{"formula": "hexagonal GST-147", "sg": "P3̄m1", "experimental value": "formation enthalpy = -135.32 kJ/mol (layered tetradymite-like, 298 K, silver-saturated, extrapolated from 455-505 K, EMF of galvanic cells)", "xc": "DFT (LDA)", "remark": "doubtful: it includes the strain energy of another functional's geometry", "formation enthalpy [eV atom⁻¹]": -0.1}
{"formula": "octalithium stannate", "sg": "R3̄", "xc": "revTPSS", "remark": "doubtful: it includes the strain energy of another functional's geometry", "formation enthalpy [eV atom⁻¹]": -1.9}
{"formula": "NaYPd₁₀", "sg": "P6/mmm", "xc": "DFT (PBE)", "remark": "doubtful: it includes the strain energy of another functional's geometry", "formation enthalpy [eV atom⁻¹]": -0.2}
{"formula": "Mn₂Co₂PdNi₃", "sg": "Pmm2", "xc": "WC", "formation enthalpy [eV atom⁻¹]": 0.0}
{"formula": "W₄STe₇", "sg": "P3m1", "xc": "SCAN", "remark": "doubtful: it includes the strain energy of another functional's geometry", "formation enthalpy [eV atom⁻¹]": -0.1}
{"formula": "SnSi₃C₂Ge₂", "sg": "P3m1", "xc": "DFT (PBEsol)", "formation enthalpy [eV atom⁻¹]": 0.4}
{"formula": "BaPbTi₂O₆", "sg": "P4mm", "xc": "WC", "remark": "doubtful: it includes the strain energy of another functional's geometry", "formation enthalpy [eV atom⁻¹]": -3.0}
{"formula": "2H-silicon carbide", "sg": "P6₃mc", "case": "wurtzite input cell", "experimental value": "SiC (phase not stated): formation enthalpy = -65.3 kJ/mol (298 K)", "xc": "DFT (PBEsol)", "remark": "doubtful: it includes the strain energy of another functional's geometry", "formation enthalpy [eV atom⁻¹]": -0.3}
{"formula": "elpasolite K₂LiFeF₆", "xc": "PBE+U", "formation enthalpy [eV atom⁻¹]": -3.0}
{"formula": "PtCu₂Al₃", "sg": "P4/mmm", "xc": "PET-OMat-S (machine-learned potential)", "formation enthalpy [eV atom⁻¹]": -0.4}
{"formula": "In₃Ga₃N₂As₄", "sg": "Pm", "xc": "MACE-MPA-0 (machine-learned potential)", "formation enthalpy [eV atom⁻¹]": -0.1}
{"formula": "Hf₄Si₃Ge", "sg": "Cmmm", "xc": "PET-OMAD-S (machine-learned potential)", "formation enthalpy [eV atom⁻¹]": -0.5}
{"formula": "Mg4As2Te", "sg": "P-6m2", "xc": "PBEsol+SOC", "formation enthalpy [eV atom⁻¹]": -0.4}
{"formula": "GeSi₁₁", "sg": "C2", "xc": "DFT (PBEsol)", "remark": "doubtful: it includes the strain energy of another functional's geometry", "formation enthalpy [eV atom⁻¹]": 0.0}
{"formula": "MnHgPI", "sg": "P3m1", "xc": "DFT (PBE)", "formation enthalpy [eV atom⁻¹]": -0.1}
{"formula": "Si₂GeSb₄", "sg": "P2₁/m", "xc": "PET-OMAD-S (machine-learned potential)", "formation enthalpy [eV atom⁻¹]": 0.3}